LuRb2S4Sc [No. 164]; GGA-PBEsol; atomic volume: 24.3 A^3/atom
TiAuCuZn [F-43m]; r²SCAN; atomic volume: 14.7 A^3/atom
PbZn3Se3Te [R3m]; GGA-PBEsol; atomic volume: 27.1 A^3/atom
GaIn3Sc4Sr4 [No. 107], uniaxial strain ∥ [110]: -1%; GGA-PBEsol; atomic volume: 30.1 A^3/atom